DFT results

Within SevenNet-0 (machine-learned potential), Sn3Ge2Pb (space group I-4m2) is found to have a bulk modulus of 36 GPa.
Rb2BaSn2Te4 (space group C2/m) was studied in MACE-MPA-0 (machine-learned potential) (remark: without LO-TO splitting), where its highest phonon wavenumber at q = 0 (without LO–TO splitting) equals 157 1/cm.
Within HSE06, Rh2CuSi (space group Fm-3m) is found to have a near-Fermi-level density of states (DOS, window half-width ≈ 0.2 eV) of 0.268 states/eV per atom and a mean magnitude of the group velocity on the Fermi surface of 7.730 10⁵ m/s.
pyrite-type GeN2 (space group Pa-3) (at 5 GPa) was studied in PBEsol, where its lowest optical phonon frequency at Γ (imaginary shown as negative) equals 221.2 1/cm, its mean high-frequency relative permittivity equals 7.220, its polarization-averaged long-wavelength refractive index equals 2.687 and its birefringence (n_e − n_o) equals 0.000.
hcp Ru (space group P6_3/mmc) (uniaxial [0001] strain of +1.5%) was studied in r²SCAN, where its average lateral strain equals -0.325 %.
Within PBEsol, ordered IrPTe0.75S0.25 (space group R3) is found to have a longitudinal wave speed c_L in a polycrystal of 5.587 km s⁻¹, a polycrystalline shear wave velocity of 3.226 km s⁻¹ and a Debye temperature from elastic wave velocities of 410.9 K.
Within r2SCAN+SOC, NbGa (space group Cmcm) is found to have a near-Fermi-level density of states (DOS, window half-width ≈ 0.2 eV) of 0.249 states/eV per atom and a mean magnitude of the group velocity on the Fermi surface of 4.262 10⁵ m/s.
Within LDA, Ti3Zn2Al (space group P4/mmm) is found to have a near-Fermi-level density of states (DOS, window half-width ≈ 0.2 eV) of 0.957 states/eV per atom.
AlFeO3 (space group Amm2) was studied in SevenNet-0 (machine-learned potential) (remark: not the ground state; without LO-TO splitting), where its highest phonon wavenumber at q = 0 (without LO–TO splitting) equals 659 1/cm.
Within HSE06, Ta2VC3 (space group P4/mmm) is found to have a computed band gap E_g of 0.00 eV.
Within HSE06, Sn2F3Br (space group Cmcm) is found to have a computed smallest direct gap of 3.448 eV.
Within r2SCAN+D4, ordered Ga0.5Al0.5Bi (space group I-42d) is found to have a computed band gap E_g of 0.00 eV.
ordered Hg0.75Cd0.25Se0.5Te0.5 (space group Pmm2) was studied in PET-OMat-S (machine-learned potential) (remark: without LO-TO splitting), where its highest phonon wavenumber at q = 0 (without LO–TO splitting) equals 155 1/cm.
Nb6PdGa (space group Pm-3) was studied in PBEsol, where its bulk modulus equals 189 GPa.
CaMgAu2 (space group P4/mmm) (+3.6% shear strain between [100] and [001]) was studied in vdW-DF, where its near-Fermi-level density of states (DOS, window half-width ≈ 0.2 eV) equals 0.406 states/eV per atom, its mean magnitude of the group velocity on the Fermi surface equals 8.138 10⁵ m/s, its E(ε) − E(0) equals 2.442 meV atom⁻¹ and its τ equals 1.073 GPa.
AlInGa4P4Sb2 (space group C2) was studied in LDA, where its conduction-band effective mass equals 0.06 m₀.